Computed values

Task: estimate the r2SCANh result for Li2PtH4 (I4/mmm).
Answer: calculated smallest direct gap 3.34 eV, theoretical density 5.37 g/cc and decomposition energy (negative if stable) -14 meV atom⁻¹

Task: estimate the r2SCAN result for Li2ZnB2O5 (P21).
Answer: calculated smallest direct gap 5.27 eV

Task: estimate the r2SCAN result for CsTaS3 (Cmc21) (spin-paired calculation).
Answer: calculated smallest direct gap 1.48 eV

Task: estimate the PBE result for CsCaYCl6 (P-31c).
Answer: calculated smallest direct gap 5.44 eV